With DFT (r2SCAN), we obtain for the neutral Se vacancy (site 4 of 4) in monoclinic NaTi5Se8 in #12 (28-atom host supercell) an average DOS within approximately ±0.4 eV of the Fermi level of 0.703 states/eV per atom. Calculations on Sc6RuTe2 in P31m with DFT (PBEsol) yield an average DOS within approximately ±0.4 eV of the Fermi level of 0.963 states/eV per atom.